DFT results

beta-Ga2O3 (C2/m, monoclinic), Va_Ga–S_O center, on the Ga site with 4 O neighbours at a mean 1.84 Å and the O site with 3 Ga neighbours at a mean 1.87 Å, net spin 1 μB at charge 0 and 0 μB at charge -1 by HISS (remark: the same atoms are lower as another defect; the host also self-traps holes; such values missed their lab check) -> vertical emission energy if radiative (hole capture at charge -1) 2.20 eV, vertical photoionization energy (hole release from charge 0) 4.97 eV
m-ZrO2, N_O defect, on the O site with 3 Zr neighbours at a mean 2.09 Å, net spin 1 μB at charge +2 and 0 μB at charge +1, in a metastable form at charge +2 by r2SCAN (remark: one charge is never the lowest (negative U); such energies were too low in their lab check) -> vertical emission energy if radiative (electron capture at charge +2) 1.98 eV
α-Al2O3 (R-3c), interstitial Fe, net spin 2 μB at charge +4 and 1 μB at charge +3 by r2SCAN (remark: an unsure charge correction; one charge would lose its carrier to a band; such energies were too low in their lab check) -> vertical emission energy if radiative (electron capture at charge +4) 6.39 eV, vertical photoionization energy (hole release from charge +4) 0.76 eV
C (Fd-3m, cubic), Au_C defect, net spin 2 μB at charge -1 and 1 μB at charge -2 by DD-r2SCAN (remark: such values missed their lab check) -> vertical emission energy if radiative (electron capture at charge -1) 0.63 eV, vertical photoionization energy (electron release from charge -2) 0.94 eV, vertical emission energy if radiative (hole capture at charge -2) 4.64 eV, vertical photoionization energy (hole release from charge -1) 4.95 eV
ZnO, Va_Zn–Va_O center, net spin 1 μB at charge +1 and 0 μB at charge 0 by HISS (remark: such values missed their lab check) -> vertical emission energy if radiative (electron capture at charge +1) 1.41 eV, vertical photoionization energy (electron release from charge 0) 3.42 eV, vertical photoionization energy (hole release from charge +1) 2.05 eV
4H-SiC (P6_3mc, hexagonal), Va_Si–P_Si center, on the hexagonal site of Si and the quasi-cubic site of Si, net spin 3 μB at charge 0 and 2 μB at charge -1, in a metastable form at charge -1 by DD-r2SCAN (remark: the spin is unsure; such values missed their lab check) -> vertical emission energy if radiative (electron capture at charge 0) 1.21 eV, vertical photoionization energy (electron release from charge -1) 1.83 eV, vertical emission energy if radiative (hole capture at charge -1) 1.67 eV, vertical photoionization energy (hole release from charge 0) 2.29 eV
Si, Ga_Si–B_Si center, net spin 1 μB at charge -1 and 0 μB at charge -2 by HISS (remark: the pair isn't bound at some charges; such values missed their lab check) -> vertical emission energy if radiative (electron capture at charge -1) 0.46 eV, vertical photoionization energy (electron release from charge -2) 1.02 eV, vertical emission energy if radiative (hole capture at charge -2) 0.40 eV, vertical photoionization energy (hole release from charge -1) 0.96 eV
cubic Y2O3, Zr_Y defect, on the Y site with 6 O neighbours at a mean 2.28 Å, net spin 1 μB at charge 0 and 0 μB at charge -1, in a metastable form at charge -1 by HISS (remark: a lower electronic state was found; the host also self-traps holes; such values missed their lab check) -> vertical emission energy if radiative (hole capture at charge -1) 5.04 eV
baddeleyite-type HfO2, Va_O–Si_Hf center, on the O site with 3 Hf neighbours at a mean 2.08 Å, net spin 1 μB at charge -1 and 0 μB at charge -2 by r2SCAN (remark: the host also self-traps holes; such energies were too low in their lab check) -> vertical emission energy if radiative (hole capture at charge -2) 3.73 eV
GaN, Si_Ga–Ca_Ga center, net spin 1 μB at charge +1 and 0 μB at charge 0 by HSE06 (remark: such energies were too low in their lab check) -> vertical emission energy if radiative (electron capture at charge +1) 2.35 eV, vertical photoionization energy (hole release from charge +1) 0.86 eV
GaP, Pd_Ga defect, net spin 1 μB at charge -2 and 0 μB at charge -3 by HSE06 (remark: such energies were too low in their lab check) -> vertical emission energy if radiative (electron capture at charge -2) 0.08 eV, vertical photoionization energy (electron release from charge -3) 0.43 eV, vertical emission energy if radiative (hole capture at charge -3) 1.83 eV, vertical photoionization energy (hole release from charge -2) 2.17 eV
rutile (TiO2), W_Ti defect, net spin 0 μB at charge +2 and 1 μB at charge +1 by DD-r2SCAN (remark: depends on the cell's size; the host also self-traps holes; such values missed their lab check) -> vertical emission energy if radiative (hole capture at charge +1) 2.03 eV
bixbyite In2O3 (Ia-3, cubic), Va_In–N_O center, on the In site with 6 O neighbours at a mean 2.19 Å, net spin 1 μB at charge +3 and 0 μB at charge +2 by HISS (remark: it has rearranged away from the named sites; one charge is never the lowest (negative U); the same atoms are lower as another defect; such values missed their lab check) -> vertical emission energy if radiative (electron capture at charge +3) 1.50 eV
zircon-type HfSiO4, N_O defect, net spin 1 μB at charge +2 and 0 μB at charge +1, in a metastable form at charge +1 by HSE06 (remark: one charge is never the lowest (negative U); the same atoms are lower as another defect; such energies were too low in their lab check) -> vertical emission energy if radiative (electron capture at charge +2) 4.47 eV, vertical photoionization energy (electron release from charge +1) 7.05 eV, vertical emission energy if radiative (hole capture at charge +1) 0.20 eV, vertical photoionization energy (hole release from charge +2) 2.77 eV
zinc-blende SiGe (F-43m), vacancy of Ge next to a vacancy of Ge, an ordered alloy, net spin 1 μB at charge -1 and 0 μB at charge -2 by HSE06 (remark: the same atoms are lower as another defect; such energies were too low in their lab check) -> vertical emission energy if radiative (electron capture at charge -1) 0.22 eV, vertical photoionization energy (electron release from charge -2) 0.59 eV, vertical emission energy if radiative (hole capture at charge -2) 0.50 eV, vertical photoionization energy (hole release from charge -1) 0.88 eV
sinoite (Si2N2O), N_O defect, net spin 2 μB at charge +1 and 1 μB at charge 0, in a metastable form at charge 0 by DD-r2SCAN (remark: such values missed their lab check) -> vertical emission energy if radiative (electron capture at charge +1) 5.70 eV, vertical photoionization energy (electron release from charge 0) 7.95 eV, vertical emission energy if radiative (hole capture at charge 0) 0.10 eV, vertical photoionization energy (hole release from charge +1) 2.34 eV
beta-Si3N4 (P63/m), Tc on Si's site, net spin 2 μB at charge -3 and 3 μB at charge -4, in a metastable form at charge -3 by HISS (remark: one charge is never the lowest (negative U); an unsure charge correction; such values missed their lab check) -> vertical emission energy if radiative (electron capture at charge -3) 1.26 eV, vertical photoionization energy (electron release from charge -4) 4.08 eV, vertical emission energy if radiative (hole capture at charge -4) 2.54 eV, vertical photoionization energy (hole release from charge -3) 5.37 eV
HfZrO4 (Pc, monoclinic), H_i–Al_Zr center, net spin 0 μB at charge 0 and 1 μB at charge -1 by HISS (remark: one charge is never the lowest (negative U); the host also self-traps holes; such values missed their lab check) -> vertical emission energy if radiative (hole capture at charge -1) 4.94 eV
zinc-blende ZnS (F-43m), Au on Zn's site, net spin 1 μB at charge 0 and 0 μB at charge -1 by DD-r2SCAN (remark: such values missed their lab check) -> vertical emission energy if radiative (electron capture at charge 0) 2.37 eV, vertical photoionization energy (electron release from charge -1) 3.00 eV, vertical emission energy if radiative (hole capture at charge -1) 0.93 eV, vertical photoionization energy (hole release from charge 0) 1.57 eV
GaAs, Pd_Ga defect, net spin 3 μB at charge 0 and 2 μB at charge -1 by HISS (remark: the spin is unsure; such values missed their lab check) -> vertical emission energy if radiative (electron capture at charge 0) 0.92 eV, vertical photoionization energy (electron release from charge -1) 1.25 eV, vertical emission energy if radiative (hole capture at charge -1) 0.47 eV, vertical photoionization energy (hole release from charge 0) 0.80 eV
InGaZnO4 (P2/m), Al on Zn's site next to a vacancy of In, with its cations ordered, on the In site with 6 O neighbours at a mean 2.19 Å, net spin 2 μB at charge 0 and 1 μB at charge -1 by DD-r2SCAN (remark: one charge is never the lowest (negative U); the same atoms are lower as another defect; the spin is unsure; such values missed their lab check) -> vertical emission energy if radiative (electron capture at charge 0) 1.18 eV, vertical photoionization energy (electron release from charge -1) 3.95 eV, vertical emission energy if radiative (hole capture at charge -1) 0.13 eV, vertical photoionization energy (hole release from charge 0) 2.91 eV
low quartz (SiO2), Ag_Si defect, net spin 1 μB at charge -2 and 0 μB at charge -3, in a metastable form at charge -2 by DD-r2SCAN (remark: an unsure charge correction; such values missed their lab check) -> vertical emission energy if radiative (electron capture at charge -2) 1.34 eV, vertical photoionization energy (electron release from charge -3) 4.68 eV, vertical emission energy if radiative (hole capture at charge -3) 5.90 eV, vertical photoionization energy (hole release from charge -2) 9.24 eV
CdTe, Ru_Cd defect, net spin 4 μB at charge 0 and 3 μB at charge -1 by HSE06 (remark: such energies were too low in their lab check) -> vertical emission energy if radiative (electron capture at charge 0) 0.24 eV, vertical photoionization energy (electron release from charge -1) 0.51 eV, vertical emission energy if radiative (hole capture at charge -1) 1.00 eV, vertical photoionization energy (hole release from charge 0) 1.27 eV
AlN, Pd_Al defect, net spin 1 μB at charge +2 and 2 μB at charge +1 by HISS (remark: such values missed their lab check) -> vertical emission energy if radiative (electron capture at charge +2) 5.54 eV, vertical photoionization energy (hole release from charge +2) 1.08 eV